Within MS-B86bl, orthorhombic Ca$_3$SiO (Imma) is found to have a formation energy of -1.40 eV/atom.
Within DFT (LDA), trigonal Ni$_2$YO$_6$ (P-31m) (remark: doubtful: it includes the strain energy of another functional's geometry) is found to have a formation energy of -1.73 eV/atom.
Within MACE-MPA-0 (machine-learned potential), rhombohedral Al$_{12}$PtCu (R-3) is found to have a formation energy of -0.13 eV/atom.
Within SCAN+rVV10, tetragonal HfPb$_2$Se$_4$ (I4/mmm) (remark: doubtful: it includes the strain energy of another functional's geometry) is found to have a formation energy of -0.69 eV/atom.